{"compound": "rutile (TiO2)", "system": "substitutional Cr on the Ti site (Cr_Ti), charge 0, spin 1, about C2 symmetry, nucleus: Ti with 6 O at 1.90 to 2.01 Å, 2.93 Å from the atom with the most spin, mean of 2 alike", "method": "HSE", "remark": "hardly checked against measurements for such a metal", "⁴⁷Ti principal hyperfine coupling constant (smallest in magnitude) [MHz]": -2.45, "intermediate-magnitude principal value of the ⁴⁷Ti hyperfine tensor [MHz]": -2.79, "largest-magnitude principal value of the ⁴⁷Ti hyperfine tensor [MHz]": -3.33, "core-polarization (CP) term of the ⁴⁷Ti contact hyperfine interaction [MHz]": 0.16}
{"compound": "monoclinic ZrO2", "space_group": "P21/c", "system": "F on O's site next to Ti on Zr's site, charge -1, spin 1, on the O site with 3 Zr at a mean 2.09 Å, about C1 symmetry, nucleus: Ti with 6 O at 2.14 to 2.29 Å and 1 F at 2.20 Å, part of the defect and with the most spin", "method": "HSE", "remark": "transition-metal guests' couplings missed their lab check; much of the isotropic part may be the PAW potential's error; the orbital term is left out, and may be large", "⁴⁷Ti principal hyperfine coupling constant (smallest in magnitude) [MHz]": 35.6, "intermediate-magnitude principal value of the ⁴⁷Ti hyperfine tensor [MHz]": 41.7, "largest-magnitude principal value of the ⁴⁷Ti hyperfine tensor [MHz]": 44.6, "core-polarization (CP) term of the ⁴⁷Ti contact hyperfine interaction [MHz]": 49.5}
{"compound": "wurtzite AlN", "space_group": "P63mc, hexagonal", "system": "substitutional Li on the Al site next to substitutional Ti on the Al site (Li_Al–Ti_Al), charge +1, spin 1, about C1 symmetry, nucleus: Ti with 4 N at 1.84 to 1.94 Å, part of the defect, 5.0 Å from the atom with the most spin", "method": "HSE", "remark": "transition-metal guests' couplings missed their lab check; the ground state is unsure", "⁴⁷Ti principal hyperfine coupling constant (smallest in magnitude) [MHz]": -0.15, "intermediate-magnitude principal value of the ⁴⁷Ti hyperfine tensor [MHz]": -0.31, "largest-magnitude principal value of the ⁴⁷Ti hyperfine tensor [MHz]": -0.32, "core-polarization (CP) term of the ⁴⁷Ti contact hyperfine interaction [MHz]": 0.03}